RbVOF4 [P21/c] by r²SCAN shifted to the HSE06 gap → RI at 589 nm (vibration direction 23° from a) 1.61, index of refraction for b-polarized light (589 nm) 1.64, refractive index (589 nm, 18° from c) 1.70